## Hf2RhZn (space group P4/mmm)
SevenNet-0 (machine-learned potential) results
remark: without LO-TO splitting
top optical phonon: 101 cm-1